First-principles data

Formula, Space group, System, Functional, Remark, Result
GaAl3As2Sb2, "P-4m2, tetragonal", -, SCAN+rVV10, -, cell volume per atom 25.6 Å^3/atom
Hf3GeO8, I-42m, -, DFT (PBEsol), without LO-TO splitting, maximum zone-center phonon frequency (no LO-TO splitting) 742 cm⁻¹
rock-salt MgSe, Fm-3m, -1.5% uniaxial strain along [111], OFR2, -, cell volume per atom 19.8 Å^3/atom
Ba5Sb2P2, "Cc, monoclinic", -, DFT (PBEsol), doubtful, average electron effective mass 1.07 m₀
PtB2O4, "C2/c, monoclinic", -, DFT (r2SCAN), -, ΔH_f -1.66 eV per atom
Sn2ZrF8, "C2/m, monoclinic", -, DFT-LDA, doubtful, average electron effective mass 1.24 m₀
CaCu2SiSe4, I-42m, -, optB88-vdW, -, harmonic average of the effective mass of holes over crystal directions 0.710 m₀
TeSO6, "R-3, rhombohedral", -, DFT (r2SCAN), -, density 5.604 g cm⁻³; average nearest-neighbor distance 1.696 Å; a 4.637 Å; c-axis lattice parameter 12.21 Å; mean S-site bond distance (CN = 6) 1.661 Å
NbRuPtAl, I-4m2, -, DFT (PBEsol), -, elastic stiffness constant C13 187.9 GPa; elastic stiffness constant C33 356.4 GPa; elastic stiffness constant C44 66.20 GPa; polycrystalline Poisson's ratio ν (Hill average) 0.367
Na2MgZnAs2, "P-4m2, tetragonal", -, DFT (PBEsol), -, lowest optical-branch frequency at the BZ center (negative for an imaginary mode) 78.55 cm⁻¹
TiSiC2, "P-4m2, tetragonal", under uniaxial strain of +1% in the [001] direction, MACE-MPA-0 (machine-learned potential), -, cell volume per atom 11.8 Å^3/atom
Rh4SiP, "R-3m, rhombohedral", -, DFT (r2SCAN), -, intrinsic resistivity at 300 K 6.4 μΩ·cm